Compound & Space group & Case & Method & Remark & Result \\
\hline
Fe & Fm3̄m, no. 225 & - & r2SCAN & doubtful & N(E) within ~0.4 eV of E_F 1.613 states/eV per atom \\
L21 TiFe₂Sn & - & neutral Sn vacancy defect, 32-atom host supercell & LDA & - & N(E) within ~0.4 eV of E_F 1.062 states/eV per atom; spin polarization near E_F -9.94 %; total magnetization of the cell 12.66 μ_B; largest on-site spin moment 1.623 μ_B \\